Computed values

crystal, symmetry, theory, result
HfZnGaAl, Pmmm, PBEsol with spin–orbit coupling, a-axis resistivity at 300 K 6.9 μΩ·cm; ρb(300 K) 7.9 μΩ·cm; electrical resistivity along the c axis at 300 K 7.5 μΩ·cm
Nb10Ge7, P-31m, DFT-r2SCAN, a-axis resistivity at 300 K 83 μΩ·cm; electrical resistivity along the c axis at 300 K 92 μΩ·cm
Ir2NbAl, P4/mmm, DFT-r2SCAN, a-axis resistivity at 300 K 9.1 μΩ·cm; electrical resistivity along the c axis at 300 K 8.2 μΩ·cm
Sc3Ge2S, Immm, DFT-r2SCAN, a-axis resistivity at 300 K 22 μΩ·cm; ρb(300 K) 26 μΩ·cm; electrical resistivity along the c axis at 300 K 43 μΩ·cm
YB, Cmcm, DFT-r2SCAN, a-axis resistivity at 300 K 36 μΩ·cm; ρb(300 K) 28 μΩ·cm; electrical resistivity along the c axis at 300 K 14 μΩ·cm
Sc5SeS4, R-3m, DFT-r2SCAN, a-axis resistivity at 300 K 45 μΩ·cm; electrical resistivity along the c axis at 300 K 68 μΩ·cm
La5Sb3Br, P63/mcm, PBEsol with spin–orbit coupling, a-axis resistivity at 300 K 120 μΩ·cm; electrical resistivity along the c axis at 300 K 30 μΩ·cm
SrAuAl6, P4/mmm, DFT-r2SCAN, a-axis resistivity at 300 K 13 μΩ·cm; electrical resistivity along the c axis at 300 K 20 μΩ·cm
Co2Al2Si, P-3m1, DFT-r2SCAN, a-axis resistivity at 300 K 10 μΩ·cm; electrical resistivity along the c axis at 300 K 16 μΩ·cm
SrCaGa2Si2, P63/mmc, DFT-r2SCAN, a-axis resistivity at 300 K 100 μΩ·cm; electrical resistivity along the c axis at 300 K 140 μΩ·cm
Fe5Si, P-3m1, DFT-PBEsol, a-axis resistivity at 300 K 24 μΩ·cm; electrical resistivity along the c axis at 300 K 18 μΩ·cm
ScCu4Si2, P42/mnm, DFT-r2SCAN, a-axis resistivity at 300 K 35 μΩ·cm; electrical resistivity along the c axis at 300 K 16 μΩ·cm